{"compound": "CsScS₂", "space_group": "P6₃/mmc, #194", "method": "DFT-LDA", "energy of formation [eV/atom]": -1.9}
{"compound": "LaPtAs", "space_group": "I41md", "method": "r2SCAN meta-GGA", "energy of formation [eV/atom]": -1.5}
{"compound": "Al₂SSe₂", "space_group": "Cc, #9", "method": "PET-OMat-S (machine-learned potential)", "energy of formation [eV/atom]": -0.9}
{"compound": "ordered GaTe₀.₅S₀.₅", "space_group": "P-3m1, #164", "system": "P-3m1 order with 17% unlike pairs", "method": "r2SCAN meta-GGA", "remark": "doubtful: it includes the strain energy of another functional's geometry", "energy of formation [eV/atom]": -0.5}